rhombohedral ZnHg3Se2Te2 [R3m]
functional: DFT (PBEsol)
softest optical mode frequency at q = 0 (negative if unstable): 19.40 cm^-1

tetragonal VO [P4/nmm], +0.75% shear strain between [100] and [001]
functional: MACE-MPA-0 (machine-learned potential)
remark: doubtful: it relaxed to a cell whose proportions differ from the given one's by over 8%
strain energy: 0.109 meV per atom
shear stress component: 0.389 GPa

orthorhombic SnSc2Te4 [Cmmm]
functional: r2SCAN+SOC
atomic volume: 30.0 Å3/atom

tetragonal Pd2TiCa [P4/mmm], on the lattice of CaTiNi2
functional: HSE12
remark: doubtful
average Fermi velocity: 4.675 10⁵ m/s

tetragonal Sn3NiSr [I4mm]
functional: DFT (r2SCAN)
ρ_ab (phonon-limited, 300 K): 19.53 uOhm cm
c-axis resistivity due to electron-phonon scattering at 300 K: 25.44 uOhm cm
electron-phonon mass enhancement parameter λ: 0.334
electronic mean free path at T = 300 K: 10.02 nm

tetragonal YInSc2N4 [P4mm]
functional: DFT (r2SCAN)
theoretical density: 5.736 g/cm³
average nearest-neighbour interatomic distance: 2.244 Å
lattice parameter along the a axis: 3.294 Å
cell length c: 9.328 Å
average nearest-neighbor distance at the 6-coordinate Y site: 2.364 Å

Hg2Ge2P3Sb [C2]
functional: hybrid DFT (HSE06)
computed smallest valence-to-conduction band gap at the same k-point: 0.340 eV
harmonic mean of the directional hole effective masses: 0.065 m0

orthorhombic ordered AlP0.5As0.5 [Pmc21], +1% uniaxial strain along [100]
functional: DSH
computed smallest valence-to-conduction band gap at the same k-point: 2.493 eV

rhombohedral Pt3Ru2 [R-3m], +2.4% biaxial strain in the (0001) plane
functional: DFT (r2SCAN)
remark: without LO-TO splitting
highest Γ-point phonon frequency: 259 cm^-1

rhombohedral Pt3Ca2Si [R-3m]
functional: DFT (PBEsol)
C33: 237.0 GPa
C44: 35.60 GPa
Poisson's ratio (Voigt–Reuss–Hill average): 0.314
polycrystalline P-wave velocity: 4.450 km s⁻¹
transverse acoustic velocity v_T in polycrystalline form: 2.317 km s⁻¹
elastic-constant Debye temperature T_D: 296.8 K

tetragonal SnCu2Au2Sb [I4mm], -2% biaxial strain in the (001) plane
functional: DFT (r2SCAN)
relative change in the (001) interplanar spacing: 2.783 %

monoclinic ZnH4O2Br2 [C2/m]
functional: evGW@r2SCAN
computed smallest valence-to-conduction band gap at the same k-point: 6.897 eV

hexagonal Ca4N2ClI [P-6m2]
functional: DFT (r2SCAN)
remark: without LO-TO splitting
highest Γ-point phonon frequency: 493 cm^-1

ZnGaAlS2O2 [C2], +2% biaxial strain in the (001) plane
functional: B1WC
computed bandgap energy: 2.55 eV

tetragonal Ga3CuP2Te2 [P-4m2]
functional: MACE-MPA-0 (machine-learned potential)
incompressibility: 61 GPa

trigonal Sn2Li2CaSr [P-3m1]
functional: DFT (r2SCAN)
elastic-constant Debye temperature T_D: 271.9 K

cinnabar-type HgSe [P3221]
functional: DFT (r2SCAN)
computed bandgap energy: 1.26 eV
lab value: HgSe (F-43m): band gap 0.0 eV (zero-gap material)

orthorhombic PtCoSi2 [Pmc21]
functional: hybrid DFT (HSE06)
formation enthalpy: -0.61 eV atom⁻¹

Pb4Cd2SnTe7 [R3m]
functional: DFT (PBEsol)
atomic volume: 31.1 Å3/atom

monoclinic InAlY2O6 [Cm]
functional: DFT (PBEsol)
computed bandgap energy: 2.76 eV

tetragonal AuV8 [I4/mmm], +1% biaxial strain in the (001) plane
functional: DFT (r2SCAN)
lattice parameter along the a axis: 9.012 Å
cell length c: 3.055 Å
theoretical density: 8.092 g/cm³
average nearest-neighbour interatomic distance: 2.541 Å
shortest center-to-vertex distance in the V coordination polyhedron: 2.452 Å
longest V–neighbour distance in the first coordination sphere: 3.150 Å

tetragonal Ga2ZnGeN4 [I-42m], +3% biaxial strain in the (001) plane
functional: DFT (PBEsol)
strain energy: 14.26 meV per atom
mean biaxial stress (tension positive): 6.632 GPa

orthorhombic ordered WGe0.25Si1.75 [Pmm2]
functional: DFT (r2SCAN)
intrinsic resistivity at 300 K: 11.9 uOhm cm

Rb2LiScCl6 [Fm-3m]
functional: CAM-B3LYP
computed bandgap energy: 8.52 eV